Simulation summary

HSE06 on r2SCAN geometries run on carborundum in P6_3mc, hexagonal, SSSF (4,2) on (0001), 6H polytype, Zhdanov numbers counted towards the Si face, under 2% tensile biaxial strain in the plane, repeated every 45 Å (remark: not checked against measurements; a shift away from the gap comes only from the repetition) finished: calculated BGN = 0.220 eV, VBM shift relative to the perfect crystal = -0.008 eV, ΔE_c relative to the perfect crystal (positive = higher in energy) = -0.228 eV
r2SCAN+rVV10 run on single molybdenum atom on free-standing graphene with a triple vacancy, at the transition state for passing through finished: vertical distance from the sheet midplane = 0.00 Å, Bader charge of Mo = 1.50 e, Hirshfeld moment on Mo = 1.40 μB, net magnetic moment (spin) = 0 μB, nearest-neighbor Mo–C distance = 2.02 Å, deformation energy, E_def, of the 2D sheet = 2.33 eV
RPBE at r2SCAN's lattice run on beta-trisilicon tetranitride, oxygen at an interstitial site paired with oxygen at an interstitial site (O_i–O_i), charge -2, C1 symmetry (remark: the defect has a further local mode, which wasn't calculated) finished: avg. O–Si separation (2 Si neighbours, O of the defect more distant from its closest Si) = 1.678 Å, shortest O–Si bond length at the defect = 1.622 Å, length of the defect's N-N bond = 1.445 Å
r2SCAN+rVV10 run on OH-terminated m-HfO2(-111) (terminal OH: 2.3 nm⁻², bridging OH: 2.3 nm⁻²), C atom (bonded to 2 H, O and C) of intact adsorbed BuOH, coverage 0.76 per nm² finished: shortest C–H bond length = 1.09 Å, maximum bond distance r_max(C–H) = 1.10 Å, C-O bond distance = 1.43 Å, r(C-C) = 1.52 Å, height z (z = 0 at the top heavy atom of the adsorbate-free surface) = 1.5 Å
HSE06 run on magnesium monoxide, arsenic at an interstitial site (As_i) (remark: a lower state may be missing; the host's gap may be too narrow; this method missed its lab check) finished: E(3+/1+) - E_VBM = 3.38 eV, E_CBM - E(3+/1+) = 3.16 eV, E(1+/1-) - E_VBM = 3.89 eV, E_CBM - E(1+/1-) = 2.65 eV
HSE06 (partly with r2SCAN force constants) + T-matrix and Boltzmann transport run on zinc-blende boron monophosphide, carbon on the boron site (CB), charge +1, no free-carrier scattering, 1e20 defects/cm³ (remark: the same calculation in r2SCAN missed its lab check on dopants that give free carriers) finished: reduction in lattice thermal conductivity at 300 K = 6.5 %, defect contribution to the thermal resistivity at 300 K = 0.13 m K/kW
PBEsol run on BiSnK2 in Pbcm, orthorhombic, r2SCAN structure, axes c < a < b (remark: without dispersion, so weakly bound layers or chains may lie too far apart) finished: Sharvin conductance per unit area through the (111) plane = 0.139 ×10¹⁵ S/m²
CCSD(T)//ωB97X-D3(BJ) run on CF3CO + H⁻ channel of DEA to gaseous CF3CHO, parent molecule: trifluoroacetaldehyde (remark: not checked against measurements) finished: thermochemical onset at 0 K = 3.20 eV
HSE06 on r2SCAN geometries run on a-InGaZnO4 (low density, 5.53 g/cc), H atom (neighbours Zn at 1.67 Å (which has 4 O), Zn at 1.72 Å (4 O); nearest O at 2.24 and 2.48 Å) with the most spin in its sphere at interstitial H (charge 0; as H on metal; nearest metals Zn at 1.7 Å, Zn at 1.7 Å, Ga at 3.0 Å, Zn at 3.3 Å and In at 3.4 Å) (remark: a learned potential made the glass; the structure isn't a minimum in HSE06; this form is never the stable one in HSE06) finished: ¹H a_iso = 735 MHz, weakest principal hyperfine coupling to the hydrogen-1 nucleus = 733 MHz, principal value of A(¹H) with the second-largest magnitude = 735 MHz, ¹H hyperfine interaction along the principal axis of strongest coupling = 737 MHz
rev-vdW-DF2 run on H atom transfer from adsorbed CH3NH to the Si-terminated Mo3Si(110) surface, leaving CH3N* finished: stretched N-H bond length in the TS geometry (bond breaking) = 1.37 Å, imaginary frequency of the transition state (magnitude, rigid slab) = 1250 1/cm, Bader charge on the adsorbate in the transition state (net) = -1.05 e, ZPE correction to the forward barrier = -0.21 eV
one-shot HSE06 on r2SCAN+rVV10 orbitals and geometries run on self-standing CeO2(100) film of 6 cationic layers derived from the bulk Fm-3m fluorite structure, with 2 H2O taken up on each face per 29 Å² cell (remark: the same calculation in r2SCAN+rVV10 missed its lab check) finished: γ_surf (mean of both faces, relative to the crystal and free H2O at 0 K) = 0.0 J m⁻², ΔE per adsorbed H2O with respect to the clean film (negative when adsorption is favored) = -1.354 eV
PBE0-D3(BJ)/SMD//B3LYP-D4 run on Hf–N bond-breaking step in wet etching of surface-oxidized hafnium nitride by aqueous HF with H3O⁺ (Hf(OH)3-NHHf(OH)3 cluster), 3 further explicit waters, etchant at 1 mol/L, its parts already together, a path on which the metal first binds the new group (remark: this method missed its lab check; includes the metal's uptake of water; the metal may hold too few waters; forms with a further bridge, which can be much lower, were left out) finished: Gibbs free energy of the reactant complex relative to the separated reactants at 25 °C = -170.5 kJ mol⁻¹, free energy of the Hf–F bond-forming transition state TS1 relative to the isolated reactants at 25 °C = -137.1 kJ mol⁻¹, Gibbs free energy of the intermediate (bond intact, new non-water ligand on the metal) relative to the separated reactants at 25 °C = -220.3 kJ mol⁻¹, product-complex free energy at 25 °C, referenced to the free reactants = -280.1 kJ mol⁻¹
ωB97M-V//ωB97X-D3(BJ) run on gaseous MgCl(NCO), name: chloro(isocyanato)magnesium finished: weight of Mg-centered 3s orbitals in the relaxed anion's excess-electron orbital = 63 %, weight of Cl-centered 3p orbitals in the relaxed anion's excess-electron orbital = 6 %, fraction of the relaxed anion's excess-electron orbital outside the occupied free-atom shells = 24 %, √⟨r²⟩ of the excess-electron orbital at the anion's equilibrium structure = 2.3 Å
harmonic free energies on rev-vdW-DF2 run on Si-terminated Mo5Si3(110) with an adlayer of Br atoms, 1.01 nm² cell (remark: not checked against measurements; rough, and ignores reactions) finished: θ_eq(200 °C, 10 Pa Br2) = 8.0 per nm², θ_eq(300 °C, 10 Pa Br2) = 7.0 per nm², θ_eq(400 °C, 10 Pa Br2) = 7.0 per nm²
scalar-relativistic Hartree-Fock run on an isolated pair of neutral La and Hg atoms, lowest electronic state found, head-on collision, by centre-of-mass energy (remark: not checked against measurements) finished: closest-approach distance at 1000 eV = 0.787 Å, closest-approach distance at 3000 eV = 0.579 Å
HSE06 ΔSCF run on 4H-SiC(11-20) with an overlayer of SiO2, Si atom (bonded to 3 O at 1.62 to 1.65 Å and 1 C at 1.84 Å; 0.6 Å into the amorphous SiO2 from the interface) in a stack (remark: atoms' shifts narrowly missed their lab check; one small model of the interface; the frozen core made Si's shifts 12% too large in test molecules; includes this model's interface dipole) finished: Si 2p CLS vs. mean BE inside 4H-SiC = 1.70 eV